[DFT-PBEsol] ordered Ba0.5Sr0.5, (001) surface slab, ca. 10 Å thick: workfunction = 2.47 eV
[DFT-r2SCAN] Rh5V4, (100) surface slab, thickness ≈ 8 Å, indexed as {110} in the underlying cubic cell, Ru substituted for the outermost Rh: workfunction = 3.93 eV
[DFT-r2SCAN] PdK2S2, (100) surface slab, ~9 Å thick, outermost K replaced by Rb: workfunction = 2.31 eV
[TASK] RhPtNi2 (I-4m2), (100) surface, 7.3 Å film: workfunction = 4.66 eV
[DFT-PBEsol] Pt3FeV2(010) slab (Cmmm), 17.0 Å thick layer (remark: not the ground state; doubtful): workfunction = 4.93 eV
[DFT-HSE06] In5Cu(100) slab (I4/mcm), 7.0 Å thick layer: workfunction = 4.01 eV
[DFT-HSE06] SrCuZn3 (Cmcm), (100) surface, 12.0 Å film: workfunction = 3.44 eV
[DFT-PBEsol] MoNi2Al (P4/mmm), (110) surface, 5.7 Å film: workfunction = 4.61 eV
[DFT-HSE06] Ni2Fe, (001) surface slab, ~9 Å thick, outermost Fe replaced by Mn: workfunction = 4.11 eV
[DFT-r2SCAN] Ba2P(001) slab (Fd-3m), 16.4 Å thick layer: workfunction = 2.24 eV
[DFT-r2SCAN] Fe2Co2Ni (R3m), (11-20) surface, 7.4 Å film: workfunction = 4.17 eV
[r2SCAN+SOC] Pd2Ta(001) slab (I4/mmm), 4.2 Å thick layer: workfunction = 4.97 eV